DFT results

With r²SCAN, we obtain for potassium ditungstate (111) (space group Cmce) a surface energy of 0.41 J/m².